LiCa2ReO6 (space group C2/m), neutral O vacancy (2-fold site), 40-atom cell by HSE06 -> calculated largest energy gap near the Fermi level 1.947 eV, calculated gap between the highest occupied and lowest unoccupied levels 0.148 eV, net spin magnetic moment per cell 2 μB, largest local spin magnetic moment μ_spin 0.441 μB
monoclinic NiPdPt2Fe2 (space group #8) by HSE12 -> density of electronic states g(E) within roughly 0.2 eV on either side of the Fermi level 0.222 states/eV per atom, spin polarization near the Fermi level -22.67 %, largest local spin magnetic moment μ_spin 3.712 μB
tetragonal InZn2AuLa (space group #119) by r²SCAN -> E_f -0.53 eV/atom
tetragonal Pt4Rh4TiSc3Mg4 (space group #111) by r²SCAN -> average volume per atom 15.8 A^3/atom